Calculated properties

Calculations on a slab of Pca2_1 Hf<sub>0.5</sub>Zr<sub>0.5</sub>O<sub>2</sub>(111) in contact on both sides with the (111) surface of short-circuited rhodium electrodes (6 cation planes thick, ordered alloy, fcc Rh strained to fit the film, abrupt single-domain model, polarization counted from cubic fluorite, with 1/2 O removed and 1/2 N added for each outermost cation at its top interface, polarized toward the top interface, at the interface that the polarization points away from) with r2SCAN+rVV10 (remark: not checked against measurements) yield an areal density of contacts from the film's Hf to the electrode's Rh of 15.5 per nm², a shortest length of contacts from the film's Hf to the electrode's Rh of 2.95 Å and a mean length of contacts from the film's Hf to the electrode's Rh of 3.39 Å.